DFT results

With r2SCAN+rVV10, we obtain for one Pt atom on free-standing graphene with a divacancy whose 4 rim atoms are replaced by O (remark: not checked against measurements) an activation energy for penetration of the sheet from the site where it lands of 2.39 eV.
With r2SCAN+rVV10, we obtain for a single N atom on freestanding pristine 1L h-BN (remark: r2SCAN+rVV10 missed the one such barrier measured; bonds of the sheet break open; the atom probably desorbs more easily than it passes; changing places with one of the sheet's atoms may be far easier; changing places with one of the sheet's atoms is probably far easier) a barrier to cross the sheet from the site where it first adsorbs of 2.54 eV.
Calculations on lone Li adatom on a suspended 1H-MoS2 sheet, one layer thick, with a 21.8° tilt boundary of pentagons and heptagons with S-S bonds with r2SCAN+rVV10 (remark: not checked against measurements) yield an activation energy for penetration of the sheet from the site where it lands of 1.15 eV.
With r2SCAN+rVV10, we obtain for an Au adatom on a free-standing 1H-MoS2 monolayer with a single top-side S vacancy, biaxially stretched by 4% (remark: not checked against measurements; from below, a trap on the path costs more to leave) a ΔE‡ for downward passage through the sheet, relative to the landing site on the upper face of 4.19 eV and an Ea for penetration of the sheet from below, from the landing site of 2.01 eV.
Calculations on one Y atom on free-standing monolayer 1T-SnS2 with one S vacancy in the upper face with RPBE on r2SCAN+rVV10 geometries (remark: not checked against measurements; a trap on the path costs more to leave; from below, a trap on the path costs more to leave) yield a ΔE‡ for downward passage through the sheet, relative to the landing site on the upper face of 0.27 eV and an Ea for penetration of the sheet from below, from the landing site of 0.84 eV.
With rev-vdW-DF2, we obtain for one Cu atom on suspended single-layer 1H-TaS2 with one O substituting for S on the upper side (remark: not checked against measurements) a ΔE‡ for downward passage through the sheet, relative to the landing site on the upper face of 2.43 eV and an Ea for penetration of the sheet from below, from the landing site of 2.84 eV.
Calculations on an Pd adatom on a free-standing 1H-MoS2 monolayer with a single top-side S vacancy, biaxially stretched by 4% with HSE06+rVV10 on r2SCAN+rVV10 geometries (remark: not checked against measurements; from below, a trap on the path costs more to leave) yield a ΔE‡ for downward passage through the sheet, relative to the landing site on the upper face of 3.08 eV and an Ea for penetration of the sheet from below, from the landing site of 1.04 eV.
With rev-vdW-DF2 on r2SCAN+rVV10 geometries, we obtain for one Li atom on free-standing pristine monolayer InSe (remark: not checked against measurements) an activation energy for penetration of the sheet from the site where it lands of 1.10 eV.